We ran r2SCAN+rVV10 with HSE06 band edges on R-3m CdCl2(0001) on P-6m2 InSe(0001) and found that its valence band offset of CdCl$_2$ with respect to InSe is -3.07 eV and its conduction band offset of CdCl$_2$ with respect to InSe is 0.69 eV.
We ran r²SCAN on Zr3Cu4Si2 on Si(110) and found that its interfacial energy per unit area (γ$_{int}$) is 0.66 J/m2.
When Pnma Ca2SiO4(100) on P41212 SiO2(100) is calculated with r2SCAN+rVV10, the minimum atom–atom distance between film and substrate is 1.65 angstrom.
We ran HSE06 + SOC on the junction between InAs$_{0.5}$P$_{0.25}$Sb$_{0.25}$ and In$_{0.8125}$Al$_{0.1875}$P$_{0.5625}$Sb$_{0.4375}$, strained to InAs (001) and found that its conduction band offset of In$_{0.8125}$Al$_{0.1875}$P$_{0.5625}$Sb$_{0.4375}$ with respect to InAs$_{0.5}$P$_{0.25}$Sb$_{0.25}$ is 0.544 eV, its valence band offset of InAs$_{0.5}$P$_{0.25}$Sb$_{0.25}$ with respect to In$_{0.8125}$Al$_{0.1875}$P$_{0.5625}$Sb$_{0.4375}$ is 0.097 eV, its calculated band gap E$_g$ of InAs$_{0.5}$P$_{0.25}$Sb$_{0.25}$ is 0.223 eV and its calculated band gap E$_g$ of In$_{0.8125}$Al$_{0.1875}$P$_{0.5625}$Sb$_{0.4375}$ is 0.864 eV.
When Cd on InP(001) is calculated with r²SCAN, the interfacial energy per unit area (γ$_{int}$) is 0.43 J/m2.
We ran r2SCAN with HSE06 band edges on PtSi deposited on Si (001), with segregated Sr (remark: this method failed its lab check) and found that its electron barrier height is 0.46 eV and its hole barrier height is 0.66 eV.
When C (0001) (P6$_3$/mmc)/BaSi$_2$O$_5$ (100) (Pnma) is calculated with r2SCAN+rVV10, the minimum atom–atom distance between film and substrate is 3.25 angstrom and the interface dipole barrier is 0.04 eV.
When Zr$_5$Si$_3$ (10-10) (P6$_3$/mcm)/Ca$_3$PN (110) (Pm-3m) is calculated with r2SCAN+rVV10 with HSE06 band edges (remark: this method failed a lab check: a barrier's change between two metals on one substrate), the electron barrier height is 0.77 eV and the hole barrier height is 0.85 eV.
We ran HSE06 with r2SCAN's spin-orbit shift on a Mo$_{0.5}$W$_{0.5}$S$_2$/WTeS van der Waals heterostructure and found that its calculated band gap E$_g$ of WTeS is 1.649 eV and its calculated band gap E$_g$ of Mo$_{0.5}$W$_{0.5}$S$_2$ is 2.051 eV.
We ran r2SCAN+rVV10 on Lu (0001) (P6$_3$/mmc)/NiAl (111) (Pm-3m) and found that its interface separation energy is 3.83 J/m2, its minimum atom–atom distance between film and substrate is 2.44 angstrom and its V$_{CPD}$ is -0.85 eV.
We ran r2SCAN+rVV10 on FeNi$_3$ (110) (Pm-3m)/SiC (110) (F-43m) (remark: this method failed a lab check: work of separation) and found that its interface separation energy is 3.63 J/m2.
In the lab, Pb on GaN shows a Schottky barrier for electrons of 0.73 eV ((0001) face, laterally homogeneous, extrapolated to n=1, I/V). We ran r2SCAN+rVV10 with HSE06 band edges on the Pb (111)–wurtzite-type GaN (11−20) interface and found that its electron barrier height is 1.15 eV.
When Pm-3m Sr3BiN(100) on P21/c TaON(100) is calculated with r2SCAN+rVV10, the interface separation energy is 1.95 J/m2, the minimum atom–atom distance between film and substrate is 1.87 angstrom and the interface dipole barrier is -3.88 eV.
We ran r²SCAN on RhPb$_2$ deposited on AlN (0001) and found that its interfacial energy per unit area (γ$_{int}$) is 2.06 J/m2.
We ran r2SCAN+rVV10 with HSE06 band edges on PtS$_2$ monolayer contacted by Ru (10-11) (remark: the sheet didn't stay whole; this method failed a lab check: a barrier's change between two contacts, against spectra) and found that its electron barrier height is 1.36 eV and its hole barrier height is 1.29 eV.
When HfRu deposited on Ga$_2$AsP (001) is calculated with r2SCAN with HSE06 band edges (remark: this method failed its lab check), the electron barrier height is 0.91 eV and the hole barrier height is 0.90 eV.